First-principles data

- unmodified (-111) face of monoclinic-phase ZrO2, top Zr atom (originally bonded to 6 O) carrying 3 tfac (the surface has 3 H on its O atoms; tfac = trifluoroacetylacetonate), 1.33 nm² supercell: r2SCAN+rVV10 (remark: a state may be metastable; crowded by its periodic images) net Bader charge on the Zr atom 2.74 e, total ligand charge by Bader partitioning -2.34 e, outward atomic displacement of Zr 0.51 Å, shortest Zr–surface bond length 2.07 Å, residual coordination number of the Zr atom to the surface 6